Calculated properties

Calculations on VPd15B8 in Cm with LDA yield a bulk modulus of 216 GPa.
With r²SCAN, we obtain for ullmannite-type PdSbTe(100) a work function of 4.7 eV.
Calculations on a neutral S-site vacancy (V(S)) in Sc5As4S in Immm (sulfur chemical potential at its upper limit) with r²SCAN yield a formation energy of 4.7 eV.
With r²SCAN, we obtain for the (11-21) surface of ZrSn2 in P6222 (remark: on (11−21), with the saddle 0.13 eV below the gas) a barrier to splitting gaseous NH3 in r2SCAN of 0.00 eV.